First-principles data

GGA-PBEsol gives the band of the Si-O stretch of OH bonded to Si (mixed with the motion of the slab's own bonds; the lower in wavenumber of 2 such; one mode per cell) at the reacting site after the step O-H* + HfCl4 → O-HfCl3* + HCl on (101) surface of α-cristobalite SiO$_{2}$ with 4.9 Q³ silanols/nm² (1.6 nm² cell) (remark: not checked against measurements; the product may have lower forms; rough, from few k-points) an infrared intensity (per cell, summed over both in-plane directions) of 120 km/mol.
r²SCAN+rVV10 gives the band of the symmetric Si-H stretch of SiH3 bonded to Si (one mode per cell) at the reacting site after the step Si2H6(g) → Si2H5* + H* (at an adatom and the nearest rest atom (bare Si and bare Si)) on clean Si(111)-2×2 with adatoms (1.5 nm² cell) (remark: not checked against measurements; this method's intensities are noisy on Si and Ge, and weak ones by twofold or more; the product may have lower forms) an infrared intensity (per cell, field normal to the surface) of 0.1 km/mol.